Computed values

| Formula | Case | Functional | Remark | Largest H-Si-Si angle (at the central atom) [degrees] |
|---|---|---|---|---|
| gaseous Si2H6⁻ | doublet, anion of: disilane | ωB97X-D3(BJ) | the ion is at best metastable | 144 |